{"compound": "amorphous In-Ga-Zn oxide (In:Ga:Zn = 4:1:1)", "system": "O atom (bonded to 2 In and 2 Zn; 3.53 Å from the defect) at interstitial H (charge +1; as a hydroxyl; nearest metals In at 2.5 Å, Zn at 2.5 Å, In at 2.6 Å, In at 2.8 Å and In at 3.0 Å)", "method": "LAK on r2SCAN geometries", "remark": "such values missed their lab check; a learned potential made the glass", "C_Q (e²qQ/h) of ¹⁷O [MHz]": -1.88}
{"compound": "amorphous oxide of In and Ga in the atomic ratio 1:5", "system": "O atom (bonded to 1 In and 2 Ga; 3.22 Å from the defect) at interstitial H (charge -1; as H on metal; nearest metals Ga at 1.6 Å, Ga at 2.3 Å, Ga at 2.4 Å, Ga at 2.8 Å and Ga at 3.0 Å)", "method": "HSE06 on r2SCAN geometries", "remark": "such values missed their lab check; a learned potential made the glass; usually not the lowest form at this charge", "C_Q (e²qQ/h) of ¹⁷O [MHz]": 5.87}
{"compound": "amorphous In-Zn oxide (In:Zn = 1:5)", "system": "O atom (bonded to 1 In and 2 Zn; 3.53 Å from the defect) at an O vacancy (charge +2; the missing O was bonded to 1 In and 3 Zn; nearest metals Zn at 1.7 Å, Zn at 1.9 Å, Zn at 2.5 Å, In at 2.7 Å and Zn at 3.3 Å)", "method": "HSE06 on r2SCAN geometries", "remark": "such values missed their lab check; a learned potential made the glass; includes a lasting rearrangement of the glass", "C_Q (e²qQ/h) of ¹⁷O [MHz]": -3.17}
{"compound": "amorphous oxide of In and Zn in the atomic ratio 5:1", "system": "O atom (neighbours Zn at 1.92 Å (which has 4 O), In at 2.05 Å (5 O), In at 2.12 Å (5 O); 2.47 Å from the defect) at an O vacancy (charge +2; the missing O was bonded to 3 In; nearest metals In at 2.2 Å, In at 2.4 Å, In at 2.7 Å, Zn at 2.9 Å and In at 3.4 Å)", "method": "HSE06 on r2SCAN geometries", "remark": "such values missed their lab check; a learned potential made the glass; the sign means little, as η is near 1", "C_Q (e²qQ/h) of ¹⁷O [MHz]": 2.96, "η (EFG)": 0.89}
{"compound": "a-In–Ga–Zn–O with cation ratio In:Ga:Zn = 2:1:3", "system": "O atom (of a hydroxyl; neighbours Zn at 2.06 Å (which has 4 O), In at 2.08 Å (5 O), Zn at 2.14 Å (5 O); H at 1.037 Å; 1.04 Å from the defect) at interstitial H (charge +1; as a hydroxyl; nearest metals In at 2.4 Å, Zn at 2.4 Å, Zn at 2.5 Å, Zn at 2.6 Å and Zn at 2.7 Å)", "method": "DFT (r2SCAN)", "remark": "such values missed their lab check; a learned potential made the glass", "C_Q (e²qQ/h) of ¹⁷O [MHz]": 3.63, "η (EFG)": 0.47}
{"compound": "amorphous In-Ga-Zn oxide (In:Ga:Zn = 2:3:1)", "system": "O atom (bonded to 3 In and 1 Ga at 1.99 to 2.30 Å), defect-free, quenched sample 5", "method": "DFT (r2SCAN)", "remark": "such values missed their lab check; a learned potential made the glass; the sign means little, as η is near 1", "C_Q (e²qQ/h) of ¹⁷O [MHz]": -2.05, "η (EFG)": 0.94}
{"compound": "a-InGaZnO4 (low density, 4.75 g/cc)", "system": "O atom (bonded to 2 In and 1 Zn; 2.22 Å from the defect) at interstitial H (charge -1; as a hydroxyl; nearest metals In at 2.5 Å, Zn at 2.7 Å, Zn at 2.7 Å, In at 3.6 Å and Ga at 3.6 Å)", "method": "DFT (r2SCAN)", "remark": "such values missed their lab check; a learned potential made the glass; metals trap two of the electrons, and in HSE06 such forms are almost never as stable as charge +1", "C_Q (e²qQ/h) of ¹⁷O [MHz]": 5.17, "η (EFG)": 0.12}
{"compound": "a-In–Ga–Zn–O with cation ratio In:Ga:Zn = 3:2:1", "system": "O atom (bonded to 2 In and 1 Ga; to 2 In, 1 Ga and 1 Zn without the defect; 3.51 Å from the defect) at interstitial H (charge +1; as a hydroxyl; nearest metals Zn at 2.4 Å, Ga at 2.5 Å, Zn at 2.5 Å, In at 2.9 Å and In at 3.1 Å)", "method": "LAK on r2SCAN geometries", "remark": "such values missed their lab check; a learned potential made the glass", "C_Q (e²qQ/h) of ¹⁷O [MHz]": 3.78}